Computed values

When nitrogen at the Σ9 (114)[1-10] symmetric tilt grain boundary in fcc rhodium (most favorable segregation site, 1 solute per 1.23 nm²) is calculated with r2SCAN, the shortest N-Rh distance from the solute is 1.88 Å, the Bader charge of the N solute is -0.79 e and the Voronoi volume of the N solute is 10.2 Å³. When N at the coincidence interface of Rh(111) with Ti-terminated TiN(111) (most stable site, one solute atom per 1.00 nm², matched at 16:13 surface cells, rotated by 13.9°, TiN strained by -0.4% and -0.4%) is calculated with r2SCAN (remark: an idealized interface, with no sites tried inside the TiN), the shortest N-Rh distance from the solute is 2.00 Å, the shortest N-Ti distance from the solute is 2.11 Å, the Bader charge of the N solute is -1.28 e and the Voronoi volume of the N solute is 9.2 Å³.